First-principles data

When InAs(110) deposited on MgB7(001), fit 2 is calculated with r2SCAN+rVV10 with HSE06 band edges, the valence offset (film less substrate) is 0.617 eV and the conduction offset (film less substrate) is -1.25 eV. We ran r2SCAN+rVV10 with HSE06 band edges on 1L arsenene in contact with MoSi2(110) (remark: this method failed a lab check: a barrier's change between two contacts, against spectra) and found that its electron barrier is 0.753 eV and its hole barrier is 1.35 eV. When Co2MnGe(110) on an Au(110) substrate is calculated with r2SCAN+rVV10, the work of separation is 2.91 J/m², the shortest distance across is 2.60 Å and the contact potential is -0.364 eV. We ran r2SCAN+rVV10 on F-43m ZnS(100) on Pnma Cd2GeAs4(001) and found that its work of separation is 0.486 J/m², its shortest distance across is 2.54 Å and its interface dipole is 0.795 eV. We ran r2SCAN+rVV10 on P63mc AlN(11-20) on Fm-3m SrO(100) and found that its shortest distance across is 1.96 Å. When Cu5Au (space group Cmmm) is calculated with DFT-r2SCAN, the work of adhesion to MgO(001) by r2SCAN is 0.40 J/m², the energy of the interface with MgO(001) by r2SCAN is 2.08 J/m² and the wetting ratio with MgO(001) by r2SCAN is 0.14. When Al(110) on a rhombohedral BaTiO3(11-20) substrate is calculated with r2SCAN+rVV10, the shortest distance across is 1.75 Å and the interface dipole is 0.679 eV. We ran r2SCAN+rVV10 on Zr(0001) on a cubic SrZrO3(100) substrate, fit 3 (remark: this method failed a lab check: work of separation) and found that its work of separation is 2.07 J/m². We ran r2SCAN+rVV10 on Pm-3m NdCd(110) on P-43m Cu3VS4(110) and found that its shortest distance across is 2.63 Å and its interface dipole is -1.53 eV. When tetragonal YSi2(001) on a Hf2S(0001) substrate is calculated with r2SCAN+rVV10, the work of separation is 3.66 J/m², the shortest distance across is 2.61 Å and the contact potential is 0.115 eV. When Cd0.0625Mg0.9375S/Ge on GaAs(110) is calculated with HSE06 + spin-orbit coupling, the hole barrier from the first layer into the second is -3.13 eV, the theoretical first layer's gap is 4.26 eV and the theoretical second layer's gap is 0.711 eV. We ran r2SCAN+rVV10 on tetragonal YSi2(001) on a Bi(0001) substrate and found that its work of separation is 0.688 J/m², its shortest distance across is 2.92 Å and its contact potential is 0.330 eV. We ran r2SCAN+rVV10 with HSE06 band edges on LaAsTe(001) deposited on BeO(10-10) and found that its valence offset (film less substrate) is 4.48 eV and its conduction offset (film less substrate) is -4.66 eV. When Al(100) on a Bi2O2Se(112) substrate, fit 4 is calculated with r2SCAN+rVV10, the shortest distance across is 1.79 Å and the interface dipole is 0.573 eV. We ran r2SCAN+rVV10 with HSE06 band edges on Pnma P2O5(100) on R-3c GaF3(10-14) and found that its valence offset (film less substrate) is 1.45 eV and its conduction offset (film less substrate) is 1.30 eV. When BiOBr(001) on a Ge(100) substrate, fit 3 is calculated with r2SCAN+rVV10, the work of separation is 0.336 J/m², the shortest distance across is 2.79 Å and the interface dipole is 0.378 eV. When BaPd(010) on a cubic CdSe(110) substrate is calculated with r2SCAN+rVV10, the shortest distance across is 2.49 Å and the interface dipole is -2.61 eV. We ran r2SCAN+rVV10 on Pd7Se2(001) on a SrS(100) substrate (remark: this method failed a lab check: work of separation) and found that its work of separation is 1.01 J/m². When La4CoSn (space group F-43m) is calculated with DFT-r2SCAN, the volume is 29.6 Å³/atom. When I-42d AgAlTe2(103) on C2/m Ga2O3(100) is calculated with r2SCAN+rVV10, the work of separation is 0.390 J/m², the shortest distance across is 1.83 Å and the interface dipole is 0.660 eV. We ran r2SCAN+rVV10 on NbB(010) on a monoclinic BiVO4(010) substrate (remark: this method failed a lab check: work of separation) and found that its work of separation is 3.18 J/m². When Fm-3m NiO(100) on F-43m GaSb(110), fit 2 is calculated with r2SCAN+rVV10, the work of separation is 0.461 J/m², the shortest distance across is 3.01 Å and the interface dipole is 0.255 eV. We ran DFT-r2SCAN on Ti8C5 (space group R-3m, #166) and found that its energy of formation is -0.85 eV/atom. When the interface of GaAs0.625P0.375 with GaAs on GaAs(001) is calculated with HSE06 + spin-orbit coupling, the electron barrier from the first layer into the second is -0.199 eV, the hole barrier from the first layer into the second is -0.102 eV, the theoretical first layer's gap is 1.61 eV and the theoretical second layer's gap is 1.30 eV. We ran r2SCAN+rVV10 with HSE06 band edges on Sr2TiO4(001) deposited on SrTiO3(100) and found that its valence offset (film less substrate) is -0.526 eV and its conduction offset (film less substrate) is -0.327 eV. We ran r2SCAN+rVV10 on Tl2O(0001) on a RbHoS2(11-20) substrate, fit 2 and found that its work of separation is 0.344 J/m², its shortest distance across is 3.26 Å and its interface dipole is 0.585 eV. We ran r2SCAN+rVV10 with HSE06 band edges on a Mo2C(010) contact on Ba4Sb2O(101) (remark: this method failed a lab check: a barrier's change between two metals on one substrate) and found that its electron barrier is 0.0590 eV and its hole barrier is 0.897 eV. We ran r2SCAN+rVV10 with HSE06 band edges on CsPbCl3(100) deposited on Cu2ZnSnS4(100) and found that its valence offset (film less substrate) is 0.539 eV and its conduction offset (film less substrate) is 0.762 eV. We ran r2SCAN+rVV10 on Ag(111) on a BaNb2O6(010) substrate and found that its shortest distance across is 2.40 Å and its interface dipole is 0.561 eV. When a TiTc(100) contact on Ag3PS4(100), fit 2 is calculated with r2SCAN+rVV10 with HSE06 band edges (remark: this method failed a lab check: a barrier's change between two metals on one substrate), the electron barrier is 1.05 eV and the hole barrier is 1.24 eV. We ran r2SCAN+rVV10 with HSE06 band edges on TeO3(0001) deposited on WSe2(0001) and found that its valence offset (film less substrate) is -3.19 eV and its conduction offset (film less substrate) is -1.46 eV. We ran r2SCAN+rVV10 on titanium trisulphide (TiS3) (space group P2_1/m, #11) and found that its energy of formation is -1.16 eV/atom.